First-principles data

Cu6Ge (space group R-3m) / r2SCAN / calculated density 8.97 g cm⁻³ / signed distance to the hull of all other phases (positive above) 35 meV per atom / cohesive energy Ec 3.86 eV atom⁻¹ / D(EF) 0.27 per eV per atom
Bi2O6Sr (space group P-31m), (2-1-12) surface plane / r2SCAN / E_surf 0.83 J/m²
O18Sr6Ta5 (space group R-3) / r2SCAN / largest local moment 0.19 μB / saturation magnetic polarisation Js 0.03 T / unsigned degree of spin polarisation at EF 30 %
As3La2Li3 (space group P63/mcm) / r2SCAN+rVV10 / calculated density 4.33 g cm⁻³ / signed distance to the hull of all other phases (positive above) 132 meV per atom / cohesive energy Ec 4.02 eV atom⁻¹
ordered Mg0.75Zn0.25S (space group I-42m) / DD-r2SCANH with spin-orbit coupling / computed energy band gap 5.25 eV
As2BeSr2 (space group Pmmn) / r2SCAN+rVV10 / volume per atom 25.2 Å³ per atom
ScGa4N5 (space group R3m) / HSE06 / computed smallest valence-to-conduction band separation at the same k-point 3.10 eV / computed SOC-corrected band gap 3.09 eV
B2CsInN2 (space group P-6m2) / r2SCAN+rVV10 / formation energy -0.98 eV atom⁻¹